Q: What does HSE06 ΔSCF on r2SCAN+rVV10 geometries give for a surface Zr atom (bonded to 6 O, and to I of the adsorbate; 1.6 Å below the adsorbate-free surface's top heavy atom) beside intact adsorbed EtI on hydroxylated m-ZrO2(-111) slab with 4.5 bridge-bonded OH per nm² of surface (coverage = 0.75/nm2) (remark: its lab check passed, but had no case like this; less sure for a transition metal in a compound)?
A: The Zr 3d5/2 CLS relative to the substrate component is -0.27 eV.

Q: What does PBEsol ΔSCF on r2SCAN+rVV10 geometries give for a Zr atom (bonded to 4 Cl, and to 2 F of the surface) of intact adsorbed ZrCl4 on AlN (0001) face with adsorbed fluorine (F/top-layer Al atomic ratio = 0.75) (coverage = 1.00/nm2) (remark: not checked against measurements; the slab has an unscreened polarization field; a bond of the surface opens; less sure for a transition metal in a compound)?
A: The zirconium 3d5/2 core-electron binding energy shift (ΔCEBE) from Zr bonded to 4 Cl in gaseous ZrCl4 is -0.20 eV.